DFT results

## AgAlY2 (#225)
WC results
D(E) averaged from about 0.2 eV below to about 0.2 eV above EF: 0.853 states/eV per atom
mean magnitude of the group velocity on the Fermi surface: 2.631 10⁵ m/s

## In4PdNi (#123)
HSE12s+SOC results
D(E) averaged from about 0.2 eV below to about 0.2 eV above EF: 0.305 states/eV per atom

## Ge3Te4 (#166), fixed Sn3Te4 cell
LDA results
D(E) averaged from about 0.2 eV below to about 0.2 eV above EF: 0.716 states/eV per atom

## ZrNbCGa (P-3m1)
r2SCAN results
D(E) averaged from about 0.2 eV below to about 0.2 eV above EF: 0.289 states/eV per atom